First-principles data

Calculations on BiBr in C2/m with MACE-MPA-0+D3(BJ) (machine-learned potential) yield a ΔH_f of -0.68 eV atom⁻¹.